Calculated properties

1. hydroxylated monoclinic ZrO2(-111), with 4.5 bridging OH per nm², surface Zr atom (bonded to 6 O, and to N of the adsorbate; 1.5 Å below the adsorbate-free surface's top heavy atom) beside intact adsorbed NEt3, coverage 0.75 per nm²: r2SCAN on r2SCAN+rVV10 geometries Bader charge of Zr (ground state) 2.64 e, Bader charge of Zr (with the core hole, counting its charge) 2.67 e
2. Zr on W's site in amorphous W50Si20N30, mean over sites: DFT-r2SCAN (remark: a learned potential made the glass) Bader charge of Zr 1.72 e, Bader volume of Zr 12.2 Å³, magnetic moment of Zr 0 μB, distance from Zr to its nearest atom 2.10 Å
3. sapphire (Al2O3), Zr–Si complex (Zr_Al–Si_Al), charge 0, atom: Zr with 6 O at 2.04 to 2.18 Å and 1 Si at 2.52 Å, part of the defect: DFT-r2SCAN Bader charge of Zr (ground state) 2.38 e